## melt-quenched amorphous InGaZnO₄ (quench rate 270 K/ps), In atom (neighbours O at 2.08, 2.11, 2.13 and 2.48 Å; H at 1.85 Å; nearest metal Ga at 3.03 Å; 1.85 Å from the defect) at an O vacancy holding one H (charge -1; as H on metal; the missing O was bonded to 2 In and 1 Ga; nearest metals Ga at 1.6 Å, In at 2.1 Å, In at 2.7 Å, Ga at 3.5 Å and Ga at 3.6 Å)
HSE06 ΔSCF on r2SCAN geometries results
remark: not checked against measurements; a learned potential made the glass; it may ionize in a larger cell; metals trap two of the electrons, and in HSE06 such forms are almost never as stable as charge +1; without the cell's charged background, about 0.2 eV higher per unit of positive charge
In 3d BE shift vs. mean In BE of the defect-free film: -0.05 eV